(1 1 0) MgCdSSe surface [No. 31], 10.8 Å thick film | HSE06 | calculated direct band gap 2.948 eV